| Crystal | Space group | System | Theory | Remark | Result |
|---|---|---|---|---|---|
| p(2×2) asymmetric-dimer reconstruction of clean Si(100) | - | C atom (bonded to 2 H and C, and to Si of the surface; one of 2 alike) of intact adsorbed C2H4, coverage 0.85 × 10¹⁴ cm⁻² | r²SCAN on r²SCAN+rVV10 geometries | - | ground-state QTAIM charge of C -0.68 e; atoms-in-molecules (AIM) charge on C with the core vacancy present and its charge counted -1.33 e; core-hole-induced increase in the adsorbate's Bader electron count (overestimates CT) 0.40; initial-state C 1s CLS range over like atoms (max − min) 0.11 eV |
| fluorine-passivated β-Ga₂O₃(010) with 11.6 fluorine atoms per nm² | - | reaction Ga* + THF(g) → Ga(THF)* at a top Ga atom (originally bonded to 3 F and 2 O), 1.37 nm² supercell | RPBE//r²SCAN+rVV10 | not checked against measurements; the surface is metastable, as it has a lower form | reaction energy of the ligand's uptake -0.65 eV |
| intermediate formed during Si–O scission of the SiO₂ model cluster Si(OH)₃-OSiH₃ by aqueous NH₃ | - | 3 further explicit waters, etchant at 1 mol/L, associative path; at this point: adduct | ωB97M-V/SMD//B3LYP-D4 | - | Si-O Wiberg bond order (bond to the leaving group) 0.59; IAO net charge q(Si) of the central atom 1.85 e; IAO atomic charge on the departing O atom -1.04 e; Wiberg bond order of the new Si–N bond 0.40 |
| antipolar orthorhombic Pbca HfO₂ with an aluminum cation fraction of 6.25% and a compensating oxygen-vacancy concentration of 1.56% of O sites | - | σ = 0, single SQS configuration, Hf₃₀Al₂O₆₃ | r²SCAN+rVV10 | - | effective coordination number of Al 5.7; mean bond length of aluminum atoms 1.966 Å; effective coordination number of Hf 6.7; mean bond length of hafnium atoms 2.126 Å; effective coordination number of O 3.4; mean bond length of oxygen atoms 2.113 Å |
| gaseous TiCl3(NEt2)⁺ | - | doublet, cation of: trichloro(diethylamido)titanium | ωB97X-D3(BJ) | the ion is at best metastable | stockholder (Hirshfeld) charge on Ti 0.51 e; Hirshfeld charge q(Cl) per atom -0.03 e; NEt2 ligand charge (Hirshfeld) 0.57 e; Hirshfeld spin on Ti 0.02; Hirshfeld spin population on each Cl atom 0.02; diethylamido ligand spin population (Hirshfeld) 0.93 |
| decomposition of surface-bound CH₃CH₂CHC to surface-bound CH₃CHCHC and hydrogen adatom on Rh(111) | - | - | r²SCAN+rVV10//rev-vdW-DF2 | the same calculation in rev-vdW-DF2 missed its lab check; the slab's lower magnetic state isn't used | intrinsic activation energy of the surface step, from the adsorbed reactant 0.73 eV |
| a-SiO₂ slab with 4.1 surface OH per nm² | - | reaction O-H* + Hf(OiPr)4 → O-Hf(OiPr)3* + iPrOH (Hf(OiPr)4 = tetraisopropoxohafnium) at a full inhibitor layer of (dimethylamino)trimethylsilane (bound by SiMe3(NMe2) + H* → SiC3H9* + C2H7N; 2.8 per nm²), less one molecule per cell,, surface cell area 1.45 nm² | ωB97M-V//r²SCAN+rVV10 | not checked against measurements; crowded by its periodic images; from a constrained structure, not a true saddle; one patch of a glass that a learned potential made; the slab has a lower form | barrier height measured from the adsorbed state 0.15 eV |
| otherwise H-covered Si0.75Ge0.25(001)-2×1, strained to the lattice of Si (−1.0%) | - | reaction Si2H6(g) → SiH3* + SiH3* (dissociative adsorption) at the two atoms of one dimer (bare Ge and bare Ge), 2.36 nm² cell | r²SCAN+rVV10 | one random arrangement of the alloy | zero-point vibrational energy (ZPVE) correction to the barrier height, measured from the adsorbed state 0.02 eV; change in the transition-state energy on including ZPE, versus separated reactants 0.04 eV; ΔE_ZPE of adsorption, prior to reaction 0.02 eV; difference in zero-point energy between the product and the separated reactants (product minus reactants) 0.04 eV |
| hexagonal La₂O₃ | P-3m1, no. 164 | La-site vacancy (V(La)), net magnetization 0 μB (q = -1), 1 μB (q = -2), metastable geometry for q = -2 | HSE06 | a lower electronic state was found; one charge is never the lowest (negative U); the carrier changes its orbital on the way; one vibration describes it poorly; from an extrapolated curve; such barriers missed their lab check, and real ones can be far lower | height of the crossing point above the initial-state minimum in the configuration coordinate diagram, electron capture at q = -1 0.04 eV |
| β-ZrF₄(-111) slab | - | ligand transfer F* + SiCl4 → Cl* + SiFCl3, which hands Cl to a top Zr atom (originally bonded to 6 F), 1.80 nm² supercell | r²SCAN+rVV10 | - | ΔZPE of activation from the adsorbed state 0.01 eV; difference in zero-point vibrational energy between the transition state and the separated reactants 0.03 eV; zero-point vibrational energy correction to the adsorption energy before reaction 0.02 eV; reaction ZPE change, ΔZPE_rxn (separated products minus separated reactants) 0.01 eV |
| gas-phase protolysis Cu(acac)2 + HCl → Cu(acac)Cl + Hacac | - | Hacac: acetylacetone (enol), acac: acetylacetonate | transition-state theory with Eckart tunneling on PBE0-D3(BJ)//ωB97X-D3(BJ) | the same calculation in ωB97M-V missed its lab check on rates | log10 k at 100 °C (high-pressure limit, k in cm³ molecule⁻¹ s⁻¹) -16.6; log10 k at 200 °C (high-pressure limit, k in cm³ molecule⁻¹ s⁻¹) -15.8; log10 k at 300 °C (high-pressure limit, k in cm³ molecule⁻¹ s⁻¹) -15.3; log10 k at 400 °C (high-pressure limit, k in cm³ molecule⁻¹ s⁻¹) -14.9 |
| NbBe₃ | R-3m, no. 166 | r2SCAN lattice parameters and atomic positions | PBEsol + Boltzmann transport with a constant mean free path | the same calculation in r2SCAN missed its lab check | weak-field ordinary Hall coefficient at 295 K with the magnetic field along the a axis -5.21 ×10⁻¹⁰ m³/C; low-field ordinary Hall coefficient RH at 295 K for B ∥ c -3.31 ×10⁻¹⁰ m³/C; low-field ordinary Hall constant at 295 K, averaged over field directions (positive if hole-like) -4.58 ×10⁻¹⁰ m³/C |
| H₂O on the mixed aluminum/nickel-terminated NiAl (110) surface | - | - | rev-vdW-DF2 | this method missed its lab check on binding energies | free energy of adsorption with harmonic vibrational contributions at 200 °C and 10 Pa 0.53 eV; free energy of adsorption with harmonic vibrational contributions at 300 °C and 10 Pa 0.74 eV; free energy of adsorption with harmonic vibrational contributions at 400 °C and 10 Pa 0.95 eV |
| gas-phase dissociative ionization e⁻ + Ru(allyl)2(CO) → Ru(allyl)(CO) + allyl⁺ + 2 e⁻ | - | - | B2GP-PLYP-D3(BJ)//ωB97X-D3(BJ) | not checked against measurements | thermochemical reaction threshold ΔE(0 K) 11.09 eV |
| electron-impact dissociative attachment of SnCl₂Br₂ gas forming SnCl₂Br and Br⁻ | - | - | ωB97M-V//ωB97X-D3(BJ) | not checked against measurements | thermochemical reaction threshold ΔE(0 K) -0.30 eV |
| Ge-doped antipolar orthorhombic Pbca ZrO₂ with 6.25% of the cation sites occupied by Ge | - | Zr₃₀Ge₂O₆₄ SQS supercell, one configuration, matched to the polar phase's (001) plane at +2% biaxial strain, own lowest-energy orientation | r²SCAN+rVV10 | - | effective coordination number of Ge 5.1; mean bond length of germanium atoms 1.918 Å; effective coordination number of Zr 6.7; mean bond length of zirconium atoms 2.162 Å; effective coordination number of O 3.3; mean bond length of oxygen atoms 2.139 Å |
| amorphous indium gallium zinc oxide with an atomic ratio of In:Ga:Zn = 3:1:1 | - | Zn atom (bonded to 4 O; 1.96 Å from the defect) at an O vacancy holding one H (charge +1; as H on metal; the missing O was bonded to 1 In and 3 Zn; nearest metals Zn at 2.0 Å, Zn at 2.1 Å, Zn at 2.4 Å, In at 2.5 Å and In at 3.0 Å) | r2SCAN | such values missed their lab check; a learned potential made the glass | nuclear quadrupole coupling constant C_Q of ⁶⁷Zn 27.5 MHz; electric field gradient asymmetry parameter 0.44 |
| Ta₂AlC | P6₃/mmc, no. 194 | migration of the Al vacancy, self-diffusion | optB86b-vdW on r²SCAN geometries | the same calculation in r2SCAN missed its lab check; diffusion in real samples may be far faster | diffusion activation energy at the equilibrium vacancy concentration, bulk Al reference 3.57 eV |
| gas-phase ion-pair formation e⁻ + GaF3(NCMe) → GaF2(NCMe)⁺ + F⁻ + e⁻ | - | NCMe: acetonitrile | B2GP-PLYP-D3(BJ)//ωB97X-D3(BJ) | not checked against measurements | thermochemical reaction threshold ΔE(0 K) 9.02 eV |
| hydroxylated m-ZrO₂(-111), bridging OH coverage 4.5 nm⁻² | - | reaction [C4H9O]* + Ru(tmm)(CO)3 → [C4H9O]Ru(tmm)(CO)2* + CO (Ru(tmm)(CO)3 = tricarbonyl(trimethylenemethane)ruthenium) at a full inhibitor layer of butanal (bound by butanal + H* → C4H9O*; 3.0 per nm²), less one molecule per cell,, cell footprint 1.33 nm², gas pressure set to 10 Pa | transition-state theory on r²SCAN+rVV10 | not checked against measurements; an unconfirmed saddle; the separated products may be too high; with estimated vibrations | log10 of the net turnover frequency in s⁻¹ at 150 °C, neglecting competing reactions -14.1; log10 of the net turnover frequency in s⁻¹ at 250 °C, neglecting competing reactions -11.7; log10 of the net turnover frequency in s⁻¹ at 350 °C, neglecting competing reactions -10.0 |
| gas-phase reaction BCl2(OEt) → BCl(OEt) + Cl | - | - | a collision-limit estimate on ωB97M(2)//PBE0-D3(BJ) | not checked against measurements | log10(k∞,max/s⁻¹) at 200 °C -38.1; log10(k∞,max/s⁻¹) at 300 °C -28.4; log10(k∞,max/s⁻¹) at 400 °C -21.6 |
| wurtzite AlN with 27.1% Sc on the cation sublattice | - | fully relaxed, one Al₃₅Sc₁₃N₄₈ SQS, uniform switching through the layered hexagonal (P6_3/mmc) structure | HSE06 on r²SCAN+rVV10 geometries | not checked against measurements | polarization switching barrier 105.4 meV per formula unit |
| atomic O adsorbate on the Si-terminated TaSi₂ (10-12) facet | - | O at its most stable site, 1.0 atoms/nm² | r²SCAN+rVV10 on rescaled rev-vdW-DF2 geometries | the same calculation in rev-vdW-DF2 missed its lab check on pure metals | formation energy of adsorbed O from H₂O(g) with H₂(g) as by-product (negative means exothermic) -1.59 eV |
| splitting of a free WO₂Br molecule into neutral WOBr and O fragments | - | - | ωB97M-V//ωB97X-D3(BJ) | not checked against measurements | BDE(0 K) 6.98 eV |